DFT results

Calculations on a Ge3Si2C(11-20) slab in P3m1 (5.5 Å thick film) with DFT-r2SCAN yield an E_vac − EF of 4.80 eV.
Calculations on LaPdTl in P31m with DFT-HSE06 yield an average DOS within approximately ±0.4 eV of the Fermi level of 0.538 states/eV per atom.
Calculations on Al8IrHf2 in P4/mmm with DFT-HSE06 yield an average volume per atom of 16.9 Å3/atom.
With DFT-PBEsol, we obtain for a (10-10) thin film of Au2MgCa (about 9 Å thick, orientation given in the ordered crystal's axes, with palladium in place of the outermost gold) an E_vac − EF of 3.27 eV.
With DFT-r2SCAN, we obtain for neutral Ni on the Pt site (site 2 of 4) in Ni3Pt4TiSi8 in Pm (32-atom supercell) a mean outward NN displacement Δr around the defect of -0.060 angstrom and a largest displacement magnitude among host-lattice atoms of 0.134 angstrom.
Calculations on an AlLa6Te2(10-10) slab in P-62m (14.9 Å thick film) with DFT-HSE06 yield an average DOS within approximately ±0.2 eV of the Fermi level of 0.945 states/eV per atom.
With DFT-PBEsol, we obtain for an Ir2Fe(100) slab in C2/m (14.0 Å thick film) (remark: not the ground state) an E_surf of 3.21 J/m2.
Calculations on a Ga2BAs3(100) slab in I-4m2 (7.5 Å thick film) with r2SCAN+D3(BJ) yield a VBM depth below vacuum of 4.76 eV.
Calculations on a Fe-on-Mn substitution in HMnOCl in Cmc2_1 (1/8 substitution) with DFT-r2SCAN yield a cell length a of 3.480 angstrom, a cell parameter along the b axis of 6.010 angstrom, a unit-cell parameter c of 10.30 angstrom, a doped-site bond distance d_avg, averaged over the 3 nearest neighbours of 2.134 angstrom and a relative variation of the volume per atom of -0.589 %.
With HSEsol, we obtain for a Ni2LaBaAs2(11-20) slab in P-3m1 (8.2 Å thick film) a calculated energy band gap of 0.00 eV.
With DFT-HSE06, we obtain for a neutral La vacancy (site 1 of 3) in SrLa3Au4 in P4/mmm (32-atom cell) an average DOS within approximately ±0.4 eV of the Fermi level of 0.654 states/eV per atom.
With r2SCAN+rVV10, we obtain for a Ni8ScP2(001) slab in C2/m (13.4 Å thick film) a calculated energy band gap of 0.00 eV.
With DFT-PBEsol, we obtain for a Ru-on-Si substitution in ZrSiO4 (zirconium silicate) in I4_1/amd (1/8 substitution) a M_tot per cell of 2 μ_B and a maximum site-projected spin moment of 0.982 μ_B.
With MACE-MPA-0 (machine-learned potential), we obtain for L12 NiFe3 in Pm-3m an incompressibility of 131 GPa.
Calculations on Pt substituting for Ta in M-type LuTaO4 in C2/c (1 in 4) with DFT-PBEsol yield a substitution energy E_sub of 9.99 eV.
Calculations on a neutral Rb vacancy in MnMgRb2F6 in P4/mmm (30-atom supercell) with DFT-HSE06 (remark: not the ground state) yield a calculated largest gap near EF of 3.303 eV, a calculated E_gap (HOMO-LUMO) of 0.606 eV, a M_tot per cell of 14 μ_B and a maximum site-projected spin moment of 4.346 μ_B.
Calculations on neutral interstitial Cl in haydeeite (MgH6Cu3O6Cl2) (supercell size: 36 atoms, reference: pure elements) with DFT (LDA) (remark: doubtful: it includes the strain energy of another functional's geometry) yield an E_f of -1.78 eV.
Calculations on Ba4As2S in Fd-3m with DFT-HSE06 yield a me* of 0.41 m₀.
With DD-PBE0, we obtain for Lu2SbPO8 in P-42m a calculated energy band gap of 5.33 eV.
Calculations on Au2AgK3As2 in C2/m with DFT-r2SCAN yield a hole effective mass mh* harmonically averaged over directions of 0.421 m₀, an isotropic shear modulus μ (Hill approximation) of 11.05 GPa, an E_Hill of 29.09 GPa, an excess enthalpy over a mechanical mixture of R-3m K3Au3As2 and R-3m K3Ag3As2 of -8.911 meV per atom, a νH of 0.316 and a polycrystalline longitudinal sound velocity of 2.667 km/s.
With optB88-vdW, we obtain for Si substituting for Sb in Y6FeSb2 in P-62m (1 in 6) an average DOS within approximately ±0.4 eV of the Fermi level of 1.058 states/eV per atom, a spin polarisation near the Fermi level of 3.92 %, a M_tot per cell of 0.728 μ_B and a maximum site-projected spin moment of 1.142 μ_B.
With r2SCAN+rVV10+SOC, we obtain for neutral Te on the Zn site (site 2 of 3) in Zn3Mg3S2Te4 in Cm (supercell size: 36 atoms, reference: pure elements) (remark: doubtful: it includes the strain energy of another functional's geometry) an E_f of 2.81 eV.
Calculations on SrNiCu2 in R3m with PET-OMat-S (machine-learned potential) yield an E_form of -0.07 eV atom⁻¹.
Calculations on a Zn-on-Fe substitution in Fe2Nb in Fd-3m (1/16 substitution) with DFT-PBEsol (remark: doubtful) yield a M_tot per cell of 14.02 μ_B.
Calculations on RhPt2Cu2Ni3 in C2/m with AM05 (remark: doubtful: it includes the strain energy of another functional's geometry) yield an E_form of -0.04 eV atom⁻¹.
With DFT-PBEsol, we obtain for a neutral Si-on-Ge antisite in GeSiO4 in P-421m (24-atom cell, from the pure elements) an E_f of -2.98 eV.
With OFR2, we obtain for NbTi4HfN6 in Pm an average DOS within approximately ±0.4 eV of the Fermi level of 0.407 states/eV per atom.
With DFT-r2SCAN, we obtain for the (010) face of EuCl2 (europium(II) chloride) in Pnma (6.6 Å thick film) a VBM depth below vacuum of 4.03 eV.
Calculations on a two-dimensional structure of SnZrS4 in Cm (2-layer slab) with TM yield a VBM depth below vacuum of 6.63 eV.
Calculations on a Pt4Ca3Si2(010) slab in C2/m (4.2 Å thick film) with rMS-RPBEl yield an E_vac − EF of 3.20 eV.
With DFT-HSE06, we obtain for a Zn-on-Ta substitution in theta-tantalum nitride (1/18 substitution) a substitution energy E_sub of 4.86 eV.
Calculations on neutral Mg on the Al site (site 1 of 2) in Al3Hf12Mg in P4/mmm (32-atom supercell) with DFT-PBEsol yield an average DOS within approximately ±0.4 eV of the Fermi level of 0.762 states/eV per atom.